La2Au2S5O [P1]
functional: SevenNet-l3i5+D3(BJ) (machine-learned potential)
transverse elastic wave velocity in the polycrystal: 1.552 km s⁻¹
θD from the mean sound velocity: 186.0 K

AlNa3P2 [Ibam]
functional: r2SCAN meta-GGA
remark: without LO-TO splitting
ω_max(Γ): 409 cm^-1

BrC2ILa2N4 [Pm]
functional: PET-OMat-S (machine-learned potential)
formation energy: -1.15 eV/atom

CoCuTi2 [Imm2]
functional: HSE06 hybrid DFT
remark: without LO-TO splitting
ω_max(Γ): 288 cm^-1

wurtzite InP
functional: DFT (PBEsol)
min. optical phonon freq. at Γ (imag. as negative): 52.16 cm^-1
average κL at 300 K: 59.87 W m⁻¹ K⁻¹
in-plane (⊥ c) lattice thermal conductivity at 300 K: 60.30 W m⁻¹ K⁻¹
c-axis lattice thermal conductivity at 300 K: 59.01 W m⁻¹ K⁻¹
mean phonon thermal conductivity κph at 300 K, excluding phonon-isotope scattering: 60.35 W m⁻¹ K⁻¹
experiment: InP (F-43m): thermal conductivity 0.68 W/(cm K) (300 K, n-type); InP (cubic, F-43m): thermal conductivity 70 W/(m K); InP (zincblende, F-43m): thermal conductivity 70 W/(m K) (298 K)

O3SiSn [R-3], lattice parameters set to ZnSiO3 values
functional: evGW0@r²SCAN
remark: doubtful: a control may not isolate what it is meant to, or may not be quite as described
calculated VBM–CBM gap: 1.57 eV

Ba2O6Os [P-3m1]
functional: r²SCAN+D3(BJ)
remark: without LO-TO splitting
ω_max(Γ): 812 cm^-1

Ga2GeRu2 [P-3m1]
functional: DFT (PBEsol)
bulk modulus B: 173 GPa

BeCdSe5Zn3 [Imm2]
functional: DFT (PBEsol)
min. optical phonon freq. at Γ (imag. as negative): 39.85 cm^-1

RhRuSnTi [F-43m]
functional: DFT (PBEsol)
calculated VBM–CBM gap: 0.00 eV

Be2Se3TeZn2 [Pm], under biaxial strain of +1% in the (100) plane
functional: optB88-vdW
strain energy: 1.755 meV/atom
average in-plane stress (tensile positive): 1.313 GPa

CdHg2S2Se [R3m]
functional: DFT (PBEsol)
single-crystal elastic constant C44: 12.85 GPa
ν (Hill average): 0.375
longitudinal acoustic velocity (polycrystalline average): 3.344 km s⁻¹
transverse elastic wave velocity in the polycrystal: 1.493 km s⁻¹
θD from the mean sound velocity: 168.8 K

IrNiPtSi3 [R3m]
functional: SG4
calculated VBM–CBM gap: 0.00 eV

GeMoSi [P3212]
functional: DFT (PBEsol)
isotropic shear modulus μ (Hill approximation): 136.9 GPa
aggregate Young's modulus Y (VRH): 334.4 GPa
single-crystal elastic constant C11: 377.1 GPa
single-crystal elastic constant C12: 76.63 GPa
single-crystal elastic constant C13: 124.4 GPa
single-crystal elastic constant C33: 404.7 GPa

AlBa2O6Ta [Fm-3m]
functional: r2SCAN meta-GGA
formation energy: -3.34 eV/atom

Ag4LaLu3O4 [I4mm]
functional: DFT (PBEsol)
formation energy: -2.00 eV/atom